DFT results

The reaction GeH4(g) + Cl* → H* + GeH3Cl(g) (exchange with a surface group; the two bonds swap partners) at a surface Si atom on Cl-covered Si(001)-2×1, strained by +3.0% in its plane (2.51 nm² cell) was studied in r²SCAN+rVV10, where its zero-point vibrational energy (ZPVE) correction to the barrier height, measured from the adsorbed state equals 0.00 eV, its ZPE correction to the transition state energy, referenced to the separated reactants equals 0.01 eV, its zero-point energy correction to the adsorption energy before reaction equals 0.01 eV and its difference in zero-point energy between the separated products and the separated reactants (products minus reactants) equals 0.03 eV.

The reaction SiH4(g) → SiH3* + H* (dissociative adsorption) at the two atoms of one dimer (bare Si and bare Si) on clean Si(001)-2x1, one Ge in the nearest non-bonded like site of the top layer (2.36 nm² surface cell) was studied in r²SCAN+rVV10, where its zero-point vibrational energy (ZPVE) correction to the barrier height, measured from the adsorbed state equals -0.02 eV, its ZPE correction to the transition state energy, referenced to the separated reactants equals 0.02 eV, its zero-point energy correction to the adsorption energy before reaction equals 0.04 eV and its ΔZPE of reaction (separated reactants → product) equals 0.06 eV.

Within r²SCAN+rVV10, the reaction MoCl3* → MoCl2* + Cl* (further dissociation; following MoCl5 → MoCl4* + Cl* and then MoCl4* → MoCl3* + Cl*; the grafted Mo is bonded to four Ru of the surface) on clean Ru(0001) (1.01 nm² surface cell) (remark: other bonds change too) is found to have a zero-point correction to the activation barrier, from the start of the path of 0.00 eV.

Within r²SCAN+rVV10, the reaction O-SiH2(NHtBu)* + H2O → O-SiH2(OH)* + tBuNH2 (co-reactant's ligand exchange; following O-H* + SiH2(NHtBu)2 → O-SiH2(NHtBu)* + tBuNH2; the grafted Si is bonded to one O of the surface) on amorphous SiO2 with 4.1 OH per nm² (1.45 nm² cell) (remark: one patch of a glass that a learned potential made) is found to have a zero-point vibrational energy (ZPVE) correction to the barrier height, measured from the adsorbed state of -0.09 eV, a ZPE correction to the transition state energy, referenced to the separated reactants of 0.01 eV, a zero-point energy correction to the adsorption energy before reaction of 0.11 eV and a difference in zero-point energy between the separated products and the separated reactants (products minus reactants) of 0.12 eV.

Within r²SCAN+rVV10, the reaction AsH3(g) → AsH2* + H* (dissociative adsorption; AsH2 goes to the Si atom and H to the C atom) at the two atoms of one dimer (bare Si and bare C) on clean Si(001)-(2×1) (2.36 nm² surface cell) is found to have a zero-point vibrational energy (ZPVE) correction to the barrier height, measured from the adsorbed state of -0.08 eV, a ZPE correction to the transition state energy, referenced to the separated reactants of -0.01 eV, a zero-point energy correction to the adsorption energy before reaction of 0.07 eV and a ΔZPE of reaction (separated reactants → product) of 0.14 eV.

The etch step (*N)2(*NH)Zr(NH2) + HF(g) → (*N)2(*NH)ZrF + NH3(g) (HF replacing NH2; Zr in place of the reacting Si atom; the site also has a dative bond to *NH) on NH2/NH-terminated β-Si3N4(0001) (6.0 NH2/nm², 6.0 NH/nm²) (1.50 nm² surface cell) was studied in r²SCAN+rVV10 (remark: the saddle covers only a later part of the step; the saddle may be that of another motion), where its zero-point correction to the activation barrier (from the start of the path) equals -0.03 eV and its zero-point energy correction to the TS energy with respect to the isolated reactants equals 0.15 eV.

Within r²SCAN+rVV10, the ligand transfer F* + Si(CH3)3(NMe2) → NMe2* + SiF(CH3)3, which hands NMe2 to a top Zn atom (originally bonded to 4 F and 1 O) on (10-10) surface of fluorinated wurtzite-type ZnO, 11.9 F atoms/nm² (1.34 nm² surface cell) (remark: the surface is metastable, as it has a lower form) is found to have a ΔZPE of activation from the adsorbed state of -0.02 eV, a ZPE correction to the transition-state energy (vs. separated reactants) of -0.02 eV, a zero-point correction to the adsorption energy before reaction of 0 eV and a reaction ZPE change, ΔZPE_rxn (separated products minus separated reactants) of 0.00 eV.

Within r²SCAN+rVV10, the reaction NH3(g) + CH3* → NH2* + CH4(g) (exchange with a surface group; the molecule's H atom bonds to the surface group's C atom, and the rest of the molecule stays on the surface) at a surface Ga atom on otherwise unpassivated GaN(11-20) surface (H bonded to a neighbouring N, A = 1.14 nm² per cell) (remark: the saddle covers only part of the step) is found to have a zero-point vibrational energy (ZPVE) correction to the barrier height, measured from the adsorbed state of -0.17 eV and a ZPE correction to the transition state energy, referenced to the separated reactants of -0.03 eV.

Within r²SCAN+rVV10, the reaction (O)2AlMe* + H2O → (O)2Al(OH)* + CH4 (co-reactant's ligand exchange; following O-H* + AlMe3 → O-AlMe2* + CH4 and then O-H* + O-AlMe2* → (O)2AlMe* + CH4; the grafted Al is bonded to one Al, two O and one OH of the surface) on hydroxylated α-Al2O3(0001), with 15.3 bridging OH per nm² (1.37 nm² cell) is found to have a zero-point vibrational energy (ZPVE) correction to the barrier height, measured from the adsorbed state of -0.05 eV, a ZPE correction to the transition state energy, referenced to the separated reactants of 0.04 eV, a zero-point energy correction to the adsorption energy before reaction of 0.09 eV and a difference in zero-point energy between the separated products and the separated reactants (products minus reactants) of 0.04 eV.

The etch step H(g) → H (on its neighbour Ge), with the surface's Ge-Ge parted (the first reaction of H• near the Ge-Ge back bond of (*Ge)2GeCl2; once the site has reacted with 1 Cl2) on Ge(100)-(2×1), with one Cl on each dimer atom (1.28 nm² cell) was studied in r²SCAN+rVV10 (remark: includes the strain of a crowded layer; the saddle may be that of another motion), where its ΔZPE of activation from the adsorbed state equals 0.01 eV and its ZPE correction to the transition-state energy (vs. separated reactants) equals 0.04 eV.